Task: estimate the PBEsol result for K₄HCl₂Br in #10.
Answer: elastic Debye temperature 220.8 K